Q: What does r²SCAN give for D03-ordered triiron aluminide (biaxial ε∥ = +1.2%, (111) plane) (remark: without LO-TO splitting)?
A: The highest zone-center phonon is 359 cm-1.